{"formula": "zircon-type LuVO4", "sg": "I41/amd", "case": "(100) surface, 7.0 Å film", "xc": "MACE-MPA-0 (machine-learned potential)", "specific surface energy [J/m²]": 0.67}
{"formula": "Mg2Ru2Sn", "sg": "P4/mbm", "case": "(100) surface, 9.9 Å film", "xc": "DFT-PBEsol", "DOS near EF (about ±0.2 eV) [states/eV per atom]": 0.977}
{"formula": "AlAsGa2P2", "sg": "P3m1", "case": "Va_Al⁰ center (next to 1 As and 3 P), 36-atom cell", "xc": "DFT-PBEsol", "remark": "doubtful", "M_tot per cell [μB]": 0.230, "maximum local spin moment [μB]": 0.020}
{"formula": "Cu2CdSiSe2Te2", "sg": "C2", "case": "Sb substituting for Si, 1 in 5", "xc": "TM", "remark": "doubtful", "M_tot per cell [μB]": 0.499, "maximum local spin moment [μB]": 0.065}
{"formula": "CrN5Ti2Zr2", "sg": "I4mm", "case": "Va_Ti⁰ center (site 1 of 2), 50-atom cell", "xc": "DFT-r2SCAN", "remark": "not the ground state", "average outward displacement of the defect's nearest neighbors [Å]": 0.108, "largest displacement of a host atom [Å]": 0.141}
{"formula": "AsNi2Sn", "sg": "Pmmn", "case": "In_Sn center, 1 in 8", "xc": "N12", "DOS near EF (about ±0.4 eV) [states/eV per atom]": 0.502}
{"formula": "Co3PtNi2", "sg": "I41/amd", "case": "(001) surface, 10.5 Å film", "xc": "DFT-r2SCAN", "DOS near EF (about ±0.2 eV) [states/eV per atom]": 0.901, "maximum local spin moment [μB]": 2.187}
{"formula": "TaV2Si6", "sg": "C222", "case": "(001) surface, 6.4 Å film", "xc": "r²SCAN+SOC", "work function [eV]": 4.28}
{"formula": "Mn", "sg": "P6_3/mmc", "case": "(0001) surface, 4.0 Å film", "xc": "DFT-HSE06", "theoretical energy gap [eV]": 0.00, "experiment": "bulk Mn (phase not stated): band gap 0 eV (a metal, no gap)"}
{"formula": "ordered BaSe0.8Te0.2", "sg": "I4/m", "xc": "PET-OMAD-S (machine-learned potential)", "enthalpy of formation [eV atom⁻¹]": -1.96}
{"formula": "AtIN2Zr2", "sg": "C2/c", "xc": "rev-vdW-DF2", "volume [Å³/atom]": 24.9}
{"formula": "Bi2Pd4Sr", "sg": "I4/mcm", "case": "H_i⁰ center, 28-atom cell", "xc": "DFT-PBEsol", "DOS near EF (about ±0.4 eV) [states/eV per atom]": 0.473}
{"formula": "BrClIn2O8Sb4", "sg": "I4/mmm", "xc": "DFT-PBEsol", "theoretical energy gap [eV]": 0.75}
{"formula": "SSeSnTe4Zr2", "sg": "Cm", "xc": "DFT-PBEsol", "polycrystalline transverse sound velocity [km s⁻¹]": 1.406, "Debye temperature derived from elastic moduli [K]": 153.9}
{"formula": "Cu3Au-type Ni3Pt", "case": "Sc_Ni center, 1 in 24", "xc": "DFT-r2SCAN", "remark": "doubtful", "ΔE_sub [eV]": -1.78}
{"formula": "Al2In3N2P3", "sg": "R3m", "xc": "DFT-r2SCAN", "volume [Å³/atom]": 19.3}
{"formula": "C3Nb3Ta2V", "sg": "P3m1", "case": "Va_V⁰ center, 36-atom cell, from the pure elements", "xc": "r²SCAN-L", "remark": "doubtful: it includes the strain energy of another functional's geometry", "ΔEf [eV]": 4.33}
{"formula": "Pt8Ta", "sg": "I4/mmm", "xc": "WC", "remark": "doubtful: it includes the strain energy of another functional's geometry", "enthalpy of formation [eV atom⁻¹]": -0.42}
{"formula": "IrNb3", "sg": "Pm-3n", "case": "Mn_Nb center, 1 in 24", "xc": "BEEF-vdW", "remark": "doubtful: it includes the strain energy of another functional's geometry", "ΔE_sub [eV]": 0.58}
{"formula": "MnPdCo3Ni3", "sg": "Pm", "xc": "DFT-r2SCAN", "average distance between Ni and its 12 nearest neighbours [Å]": 2.559, "average distance between Co and its 12 nearest neighbours [Å]": 2.561}
{"formula": "AgCuGa", "sg": "P-6m2", "xc": "HSE12s", "DOS near EF (about ±0.4 eV) [states/eV per atom]": 0.253}
{"formula": "TiBi2FeO6", "sg": "R3", "case": "neutral Bi vacancy (site 1 of 2), 30-atom cell", "xc": "r²SCAN+rVV10", "M_tot per cell [μB]": 15, "maximum local spin moment [μB]": 4.019}
{"formula": "Ba2ScPd4Sn3", "sg": "P-4m2", "case": "neutral Sc-on-Pd antisite (site 3 of 3), 30-atom cell", "xc": "HSE03", "DOS near EF (about ±0.4 eV) [states/eV per atom]": 0.525}
{"formula": "CaI2", "sg": "R-3m", "case": "nanosheet, 1 layer", "xc": "DFT-PBEsol", "IP [eV]": 6.75}